Simulation summary

Q: What does PBEsol give for TiTaNb2 intermetallic (P4mm, No. 99)?
A: The formation energy is 0.03 eV atom⁻¹.